Computed values

Crystal & Space group & System & Theory & Result \\
\hline
Zn5Te4Se & P3m1 & Tl on Zn's site & the study of a defect (r²SCAN+rVV10, along one configuration coordinate) & width of the defect's emission band at half its height, at 300 K 0.31 eV; defect's Huang-Rhys factor 14.7 \\
realgar (tetraarsenic tetrasulfide) & P2$_{1}$/c, monoclinic & Pb$_\text{As}$ defect & the study of a defect (r²SCAN+rVV10, along one configuration coordinate) & width of the defect's emission band at half its height, at 300 K 0.23 eV; defect's Huang-Rhys factor 9.6 \\
CuCdGaS$_{3}$ & Cm, monoclinic & Zn$_\text{Ga}$ defect & the study of a defect (r²SCAN, along one configuration coordinate) & width of the defect's emission band at half its height, at 300 K 0.14 eV \\
Li$_{4}$TaNb$_{3}$O$_{12}$ & R3, rhombohedral & Mo$_\text{Nb}$ defect & the study of a defect (r²SCAN, along one configuration coordinate) & width of the defect's emission band at half its height, at 300 K 0.72 eV; defect's Huang-Rhys factor 13.1 \\
zinc oxide (ZnO) & - & Au$_\text{Zn}$ defect & the study of a defect (r²SCAN, along one configuration coordinate) & width of the defect's emission band at half its height, at 300 K 0.41 eV \\
rock-salt MgS & Fm-3m & Cu on Mg's site & the study of a defect (r²SCAN, along one configuration coordinate) & width of the defect's emission band at half its height, at 300 K 0.46 eV; defect's Huang-Rhys factor 21.9 \\
Li$_{5}$TaO$_{5}$ & C2/m, monoclinic & Nb$_\text{Ta}$ defect & the study of a defect (r²SCAN, along one configuration coordinate) & width of the defect's emission band at half its height, at 300 K 0.80 eV; defect's Huang-Rhys factor 24.6 \\
Cd2TeSe & P-4m2 & P on Se's site & the study of a defect (r²SCAN+rVV10, along one configuration coordinate) & width of the defect's emission band at half its height, at 300 K 0.14 eV \\